First-principles data

formula & symmetry & system & theory & remark & density of states within about 0.4 eV of the Fermi energy [states/eV per atom] \\
\hline
WAl4 & P1 & - & vdW-DF-cx & doubtful & 0.285 \\
zirconium mononitride (ZrN) & I4/mmm & hafnium incorporated on the zirconium sublattice, +3% biaxial strain in the (001) plane, 1/16 doping & PBE & - & 0.343 \\